With r²SCAN, we obtain for LaYAlSi [Amm2] a plasma frequency of 2.83 eV, a rms Fermi velocity of 3.95 ×10⁵ m/s, a resistivity times mean free path of 25.6 ×10⁻¹⁶ Ω m², a lowest plasma frequency of 2.12 eV, a highest plasma frequency of 3.76 eV and a resistivity times mean free path along best axis of 16.2 ×10⁻¹⁶ Ω m².